DFT results

UPtAs (P6_3/mmc, hexagonal) | DFT-r2SCAN | formation energy per atom: -1.01 eV atom⁻¹
Li4MgN2 (R3m) | DFT-r2SCAN | average volume per atom: 9.2 Å³/atom
Cs(PF6)Ar2 (Fm-3m, cubic) | r²SCAN0 | computed energy gap: 11.15 eV
CuBe2AlSe4 (Pc, monoclinic) | DD-r²SCANH with spin-orbit coupling | computed energy gap: 3.59 eV
ZrOSe (Pnma) | DFT-PBE | average volume per atom: 16.8 Å³/atom
Ni5SnSi4 (Cmc21) | DFT-PBEsol | magnetic moment: 0.00 μB/atom
sodium yttrium fluoride (P4/mmm, tetragonal) | DFT-r2SCAN | computed min. direct gap: 7.88 eV
CuBS2 (P3m1, trigonal) | r²SCAN+rVV10 | ρ_calc: 4.02 g/cm3 | energy above the convex hull of competing phases: 241 meV per atom | crystal binding energy relative to isolated atoms: 4.35 eV atom⁻¹
NaNbSe2 (P-6m2, hexagonal) | r²SCAN+rVV10 | formation energy per atom: -1.17 eV atom⁻¹
RbMnIO6 (P312, trigonal) | a test of r²SCAN's magnetic order (no splitting calculated) | average altermagnetic splitting ⟨ΔE⟩ from HSE06: 0.000 eV
CaGeOsO5 (C2/c) | DFT-r2SCAN | current spin polarization P (maximized over direction): 0.0 % | maximal altermagnetic spin-splitting energy: 0.00 eV | mean altermagnetic spin-splitting energy ⟨ΔE⟩: 0.000 eV | energy by which the lowest altermagnetic ordering is favored over its best non-AM competitor: -0.7 meV per magnetic atom
Na5Mo3S8 (R3m, rhombohedral) | DFT-r2SCAN | ρ_calc: 3.78 g/cm3 | crystal binding energy relative to isolated atoms: 3.91 eV atom⁻¹